Calculations on the band of the Si-O stretch of O bonded to Mo and Si (mixed with the Si-O stretch of OH bonded to Si; 2 modes per cell) at the reacting site after the step O-H* + (O)2MoCl3* → (O)3MoCl2* + HCl (earlier: MoCl5 binds at O-H and loses Cl as HCl, then the grafted group loses Cl as HCl to another O-H) on a-SiO2 with 4.1 surface OH sites per nm² (lateral cell size 1.5 nm²) with r2SCAN+rVV10 (remark: such values missed their lab check in r2SCAN+rVV10; one small patch, and a learned potential made the glass; the product may have lower forms) yield a harmonic band position averaged over modes with intensities as weights of 944 cm-1 and a harmonic frequency ω of the deuterated analog (D for H) of 946 cm-1.

Calculations on an In atom (with a share of the trapped electrons; neighbours O at 2.09, 2.15, 2.16 and 2.45 Å; nearest metal Ga at 2.54 Å; 2.69 Å from the defect) at an O vacancy holding one H (charge -1; as H on metal; the missing O was bonded to 3 In and 1 Ga; nearest metals Ga at 1.8 Å, In at 2.2 Å, In at 2.4 Å, In at 2.7 Å and Ga at 2.8 Å) in non-crystalline In-Ga oxide of metal composition In:Ga = 1:2 with LAK ΔSCF on r2SCAN geometries (remark: not checked against measurements; a learned potential made the glass; metals trap two of the electrons, and in HSE06 such forms are almost never as stable as charge +1; includes a lasting rearrangement of the glass; without the cell's charged background, about 0.2 eV higher per unit of positive charge) yield a core-electron binding energy shift ΔCEBE of In 3d from the In mean in the defect-free film of -0.72 eV.

With r2SCAN+rVV10, we obtain for Mg4/Ru(0001) (without surface reaction) (remark: this method missed its lab check; the program warned about an electronic state) an energy of the heaped or upright form relative to the flat-lying form of 1.67 eV.

With rev-vdW-DF2//r2SCAN+rVV10, we obtain for the reaction WF6 → WF5* + F* (dissociative adsorption) on bare amorphous InGaZnO4 (1.16 nm² cell) (remark: not checked against measurements; a surface atom is also pulled from its site; one patch of a glass that a learned potential made) a ΔEr (separated reactants → product) at the best site found of -2.20 eV.

Calculations on the (C_O + Si_Ga) complex in β-Ga2O3 (space group C2/m) (charge 0, spin 1/2, on the Ga site with 4 O at a mean 1.84 Å and the O site with 3 Ga at a mean 1.87 Å, about C1 symmetry, nucleus: Si with 3 O at 1.67 to 1.68 Å and 1 C at 1.77 Å, part of the defect, 1.77 Å from the atom with the most spin) with HSE06 (remark: the isotropic part lacks core polarization) yield a ²⁹Si HFC Axx (principal value of smallest magnitude) of 42.0 MHz, a ²⁹Si principal hyperfine coupling constant (intermediate in magnitude) of 48.9 MHz and a ²⁹Si principal hyperfine coupling constant of largest magnitude of 49.3 MHz.

With HSE06, we obtain for the (Mg_Hf + Ti_Hf) complex in monoclinic HfO2 (spin-polarized, total moment 0 μB at charge state 0 and 1 μB at charge state -1, not the lowest-energy structure but a metastable one at charge state -1) (remark: one charge is never the lowest (negative U); the host also self-traps holes; such energies were too low in their lab check) a vertical transition energy for radiative hole capture, initial charge state -1 of 2.61 eV and a vertical hole photoionization energy of the defect in charge state 0 of 4.84 eV.

Calculations on an O atom (neighbours Zn at 1.89 Å (which has 4 O), Ga at 1.90 Å (5 O), Zn at 1.94 Å (4 O); 3.5 Å from the defect) at an O vacancy (charge 0; the missing O was bonded to 1 Ga and 3 Zn; nearest metals Zn at 1.6 Å, Ga at 1.6 Å, Zn at 2.4 Å, Zn at 2.4 Å and Ga at 3.2 Å) in non-crystalline Ga-Zn oxide of metal composition Ga:Zn = 1:5 with r2SCAN with half a core hole (remark: such values missed their lab check; a learned potential made the glass) yield a ΔE_onset (O K-edge XAS, relative to the same atom without the defect) of -0.38 eV and a ΔE_centroid (O K-edge XAS, relative to the same atom without the defect) of 0.23 eV.

With PBEsol on HSE06 geometries, we obtain for the (Mg_Si + Si_C) complex in 4H-CSi (4H polytype, charge +3, spin 1/2, on the quasi-cubic site of C and the quasi-cubic site of Si, about Cs symmetry, nucleus: Si with 3 C at 1.83 to 1.91 Å and 1 Mg at 2.37 Å, with the most spin, mean of 2 alike) (remark: the isotropic part lacks core polarization) an A_iso(²⁹Si) of -111 MHz and a ²⁹Si anisotropic hyperfine parameter b (with A∥ = a + 2b) of -32.8 MHz.